alpha-Ga2O3 (R-3c), C on O's site; DFT-r2SCAN; Bader charge on C for defect charge state q = +4 1.19 e; Bader charge on C for defect charge state q = +2 0.05 e; Bader charge on C for defect charge state q = 0 -1.07 e; Bader charge on C for defect charge state q = -1 -1.38 e; Bader charge on C for defect charge state q = -2 -1.65 e
monoclinic ordered Ga₀.₁₂₅Al₀.₈₇₅N (Cm), interstitial C, an ordered alloy; DFT-r2SCAN (remark: this charge state isn't settled); Bader charge on C for defect charge state q = 0 -0.35 e
o-hafnium(IV) oxide (Pca2₁), C dopant on a Hf site; DFT-r2SCAN; Bader charge on C for defect charge state q = +4 2.34 e; Bader charge on C for defect charge state q = +3 2.33 e; Bader charge on C for defect charge state q = 0 2.32 e; Bader charge on C for defect charge state q = -2 1.19 e; Bader charge on C for defect charge state q = -3 0.60 e
cubic boron monoarsenide, C dopant on an As site; DFT-r2SCAN; Bader charge on C for defect charge state q = -1 -1.89 e
sphalerite zinc telluride, C dopant on a Te site; r2SCAN+rVV10; Bader charge on C for defect charge state q = 0 -0.93 e; Bader charge on C for defect charge state q = -1 -1.28 e; Bader charge on C for defect charge state q = -2 -1.32 e
sphalerite zinc monoselenide, interstitial C; DFT-r2SCAN (remark: this charge state isn't settled); Bader charge on C for defect charge state q = 0 -0.84 e
clean GaN(0001) with a 2×2 Ga-adatom reconstruction, neutral C atom on N's site, 1.05 nm² cell; r2SCAN+rVV10 (remark: the polar slab has an unscreened field); Bader charge of the C atom (in the second atomic layer) -1.57 e; Bader charge of the C atom (in the fourth atomic layer) -1.72 e; Bader charge of the C atom (in the sixth atomic layer) -1.69 e
wurtzite zinc monoxide, C dopant on a Zn site; DFT-r2SCAN; Bader charge on C for defect charge state q = +2 2.27 e
cubic ordered In₀.₇₅Al₀.₂₅As (P4̄3m), C dopant on an As site, an ordered alloy; r2SCAN+rVV10; Bader charge on C for defect charge state q = -1 -1.76 e
gallium(III) antimonide-I, C dopant on a Ga site; r2SCAN+rVV10; Bader charge on C for defect charge state q = 0 -1.00 e; Bader charge on C for defect charge state q = -1 -0.95 e
ferroelectric lithium metatantalate, interstitial C; DFT-r2SCAN; Bader charge on C for defect charge state q = +4 2.34 e; Bader charge on C for defect charge state q = +2 1.23 e; Bader charge on C for defect charge state q = 0 0.17 e; Bader charge on C for defect charge state q = -1 -0.28 e; Bader charge on C for defect charge state q = -2 -0.56 e
triclinic ordered Hf₀.₅Zr₀.₅O₂ (P1̄), C dopant on a Hf site, an ordered alloy; DFT-r2SCAN (remark: this charge state isn't settled); Bader charge on C for defect charge state q = +4 2.34 e; Bader charge on C for defect charge state q = +3 2.37 e; Bader charge on C for defect charge state q = +1 2.36 e